First-principles data

compound, system, theory, remark, Bader charge of O (ground state) [e], "Bader charge of O (with the core hole, counting its charge) [e]"
"hydroxylated α-cristobalite SiO2(101) (single silanols, 4.9 OH/nm²)", "surface O atom (bonded to Si, and to Ta of the adsorbate; 0.3 Å below the adsorbate-free surface's top heavy atom) beside the adsorbed product of the step O-TaCl4* + BEt3 → O-TaEtCl3* + BEt2Cl (earlier: TaCl5 binds at O-H and loses Cl as HCl), θ = 0.61 nm⁻²", r²SCAN on r²SCAN+rVV10 geometries, the product may have lower forms, -1.35, -0.81